DFT results

Crystal	Theory	Remark	Computed smallest direct gap [eV]	QP weight at the VBM	Quasiparticle renormalization factor Z at the CBM
triclinic BO3Sm	GW (G0W0 from r²SCAN)	4f levels left out	8.03	0.79	0.85